DFT results

HSE06 hybrid DFT predicts that a (10-11)-oriented Y3Pd3Ag2 surface (P63/mcm) (d_slab = 11.0 Å) has a work function φ of 3.4 eV.

HSE06 hybrid DFT predicts that a (101)-oriented NbAu4 surface (I4/m) (d_slab = 10.5 Å) (remark: doubtful: it includes the strain energy of another functional's geometry) has a surface formation energy of 1.4 J m-2.

r2SCAN meta-GGA gives the (100) surface of Rb2GeClBr3 (Immm) (12.9 Å film) a surface formation energy of 0.2 J m-2.

HISS predicts that the (110) surface of Ir3PtGa4 (P4/mmm) (8.2 Å film) has a N(E) within ~0.2 eV of E_F of 0.261 states/eV per atom.

r2SCAN meta-GGA predicts that a Ti dopant on a Sn site in ilmenite-type ZnSnO3 (1 out of 8) has a unit-cell edge length a of 5.273 Å, a unit cell dimension c of 14.04 Å, an average nearest-neighbor distance at the 6-coordinate dopant site of 1.993 Å and a volume change per atom of -1.102 %.

GGA-PBEsol gives L12 PdCu3 (Pm-3m) a formation energy from the elements of -0.1 eV per atom.

In experiments on CdGeP2 (I-42d), the band gap is 1.8 eV. HSE06 hybrid DFT predicts that chalcopyrite CdGeP2 has a computed maximum bandgap in the neighbourhood of the Fermi energy of 1.706 eV and a computed energy gap between occupied and unoccupied states of 1.706 eV.

In experiments on undoped HfS2 (P-3m1), the band gap is 1.96 eV (indirect). HSE06+D3(BJ) predicts that an Er dopant on a Hf site in 1T-HfS2 (1 out of 9) (remark: doubtful) has a computed maximum bandgap in the neighbourhood of the Fermi energy of 1.610 eV, a total spin magnetic moment of the cell of 2.25 μB and a maximum local spin moment of 2.966 μB.

vdW-DF gives a (001)-oriented Sc4In2O surface (I4/mmm) (d_slab = 22.6 Å) a N(E) within ~0.2 eV of E_F of 0.576 states/eV per atom.

rVV10 predicts that a sheet of Sn2S3Se (P-1) (2 layers) has an electron effective mass m* of 0.36 mₑ.

r2SCAN+D3(BJ) predicts that Ta2ReS5Se (Cm) has a unit-cell edge length a of 5.666 Å, a b-axis length of 9.772 Å and a unit cell dimension c of 6.432 Å.

HSE06 hybrid DFT gives a (010)-oriented ScAgF4 surface (P21/c) (d_slab = 7.8 Å) (remark: doubtful: it includes the strain energy of another functional's geometry) a surface formation energy of 0.5 J m-2.